First-principles data

| crystal | space group | theory | remark | alloy formation enthalpy from the I-4m2 parent compounds CsAgHgSe2 and CsAgZnSe2 [meV atom⁻¹] |
|---|---|---|---|---|
| Cs2Ag2ZnHgSe4 | C222 | r2SCAN+D3(BJ)-ATM | doubtful: the cell and its end members may not have kept one structure | -10.95 |